Q: What does PET-MAD (a learned potential) give for B jump via O–Si⁴⁺–O in a-SiO2 (model B, strain ε = +8.0%, site 6, θ(Si–O–Si) = 120°, 153°)?
A: The energy change ΔE of the diffusion jump is 0.811 eV and the migration barrier is 1.92 eV.

Q: What does HSE06 give for S hopping along Si⁰-Si¹⁺-O at a Si(110)/SiO2 interface, model D (entry 57: Si-Si 2.41 Å, Si-O-Si 152°) at +3.0% strain?
A: The energy change ΔE of the diffusion jump is 2.89 eV and the migration barrier is 3.67 eV.